Within r2SCAN+U, Fe3Cr7O16 (P1) is found to have a largest atomic moment of 3.94 μB, a magnetisation of 0.18 T and a lead of parallel spins over the best other order of -63 meV per magnetic atom.

SrFe₃O₅ (Cmcm) was studied in r2SCAN+U, where its largest atomic moment equals 3.87 μB, its magnetisation equals 0.00 T and its lead of parallel spins over the best other order equals -105 meV per magnetic atom.